First-principles data

PBE0-D3(BJ)//ωB97X-D3(BJ) run on gas-phase proton-transfer reaction SiH2I2 + CH3C(O)OH → SiH2IOC(CH3)(O) + HI finished: ΔH of reaction at 298 K = 1.4 kJ mol⁻¹
RPBE//r2SCAN+rVV10 run on bare anatase TiO2(101), reaction Ti(acnac)2* + Hacnac(g) → Ti(acnac)3* + H* (on O) (acnac = 4-iminopent-2-en-2-olate) at a top Ti atom (originally bonded to 5 O), 1.55 nm² cell (remark: not checked against measurements; a state may be metastable; crowded by its periodic images) finished: ΔE_uptake of the ligand = 0.65 eV
r2SCAN+rVV10 run on a-InGaZnO4, reaction Ga-O + NH3 → Ga-NH2 + H-O of one molecule with one Ga-O bond, one site chosen for a low-lying TS, bond length 2 Å, attacked Ga neighbors: 5 O, leaving O neighbors: 2 Ga + 2 In, angles to the bond: 93°, 100°, 121° (remark: a learned potential made the glass; other bonds change too) finished: zero-point contribution to the precursor-state energy (referenced to the gas-phase molecule and pristine glass) = 0.14 eV
DFT (r2SCAN) run on HfSiO4 [I41/amd], P on Si's site next to P on Si's site, charge 0, C1 symmetry, local vibrational mode: the only one (remark: the structure may be metastable in r2SCAN; may lie within the host's longitudinal optical band) finished: mode kinetic energy fraction on the defect P with the shorter nearest-neighbor P–O distance = 0.29, fractional contribution to the kinetic energy of the mode from one oxygen atom located 1.53 Å from the defect phosphorus = 0.20, fraction of the mode's kinetic energy on an O atom 1.54 Å from the defect's P (largest fraction among 3 such atoms) = 0.10, fractional contribution to the mode's kinetic energy from the 2nd largest contributor of 3 oxygen atoms 1.54 Å from the defect's phosphorus = 0.08, fraction of the mode's kinetic energy on an O atom 1.54 Å from the defect's P (3rd largest fraction among 3 such atoms) = 0.06, vibration angle from the c-axis for the defect P atom that is closer to its nearest O neighbor = 11 deg
HSE06 on r2SCAN geometries run on a-In-Ga-O (cation ratio In:Ga = 3:1), O atom (bonded to 2 In and 2 Ga; 2.84 Å from the defect) at interstitial H (charge -1; as H on metal; nearest metals Ga at 1.6 Å, In at 2.3 Å, In at 3.0 Å, Ga at 3.4 Å and In at 3.5 Å) (remark: such values missed their lab check; a learned potential made the glass; usually not the lowest form at this charge; includes a lasting rearrangement of the glass) finished: ¹⁷O quadrupolar coupling constant C_Q = -3.10 MHz
r2SCAN+rVV10//rev-vdW-DF2 run on H2(ads) on (Al,Rh)-terminated RhAl(110) with H preadsorbed at 13.8 nm⁻², surface cell area 1.01 nm² (remark: a rough estimate, and no saddle) finished: penetration energy of the molecule through the preadsorbed layer vs. gas phase = 0.12 eV
r2SCAN+rVV10 run on ZnO, layered hexagonal, buckling suppressed by constraint, cation-site dopants Na (16.7%) and In (16.7%), cell and ions relaxed to zero stress, single Zn32Na8In8O48 SQS cell finished: effective coordination number of Zn = 4.2, mean bond length at Zn sites = 2.030 Å, effective coordination number of Na = 4.9, mean bond length at Na sites = 2.242 Å, effective coordination number of In = 4.8, mean bond length at In sites = 2.113 Å
PBEsol ΔSCF on r2SCAN+rVV10 geometries run on bare TiN(100), surface Ti atom (bonded to 5 N, and to F of the adsorbate; 0.1 Å below the adsorbate-free surface's top heavy atom; one of 2 alike) beside intact adsorbed SiF2, coverage 0.86 per nm² (remark: its lab check passed, but had no case like this; its calibration, in a metal, may not carry over) finished: Ti 2p3/2 BE (vs. EF, one-point calibration to experiment) = 454.88 eV
DFT-PBEsol run on Ta [Im-3m], Y on Ta's site at the 1/2⟨111⟩ 71° mixed dislocation, Burgers vector 1/2⟨111⟩, line along ⟨111⟩, glide plane (110), one defect per 8.5 Å of line finished: Y nearest-neighbour distance at the dislocation core = 2.93 Å, Loewdin partial charge of the yttrium atom at the dislocation core = -0.21 e, lowest-energy site to core center distance = 2.3 Å, percentage excess in Voronoi volume at its preferred site in the pristine core = 9.8 %
G0W0@ωB97X-D3(BJ)//ωB97X-D3(BJ) run on gaseous Ru(PF3)5, name: pentakis(trifluorophosphine)ruthenium (remark: not checked against measurements) finished: ionisation energy of occupied level 13, counted from the highest, degenerate levels grouped = 19.4 eV, ionisation energy of occupied level 14, counted from the highest, degenerate levels grouped = 19.6 eV, ionisation energy of occupied level 15, counted from the highest, degenerate levels grouped = 19.7 eV, ionisation energy of occupied level 16, counted from the highest, degenerate levels grouped = 19.7 eV, ionisation energy of occupied level 17, counted from the highest, degenerate levels grouped = 20.1 eV, ionisation energy of occupied level 18, counted from the highest, degenerate levels grouped = 22.7 eV
ωB97X-D3(BJ) run on exchange reaction SiH2ClCH2CH3(g) + Zn(C2H5)2(g) → SiH2(CH2CH3)2(g) + Zn(C2H5)Cl(g) finished: entropy change of the reaction at 298 K and 1 bar = -17.5 J/(mol K), vibrational zero-point term in ΔrH = 2.8 kJ mol⁻¹
r2SCAN+rVV10 run on antipolar orthorhombic Pbca HfO2 with a lanthanum cation fraction of 12.5% and a compensating oxygen-vacancy concentration of 3.12% of O sites, polar-phase (111) in-plane lattice, ε∥ = 0%, this phase in its lowest-energy epitaxial orientation, single quasirandom Hf28La4O62 supercell finished: effective coordination number of La = 7.0, mean bond length at La sites = 2.420 Å, effective coordination number of Hf = 6.5, mean bond length at Hf sites = 2.129 Å, effective coordination number of O = 3.2, mean bond length at O sites = 2.140 Å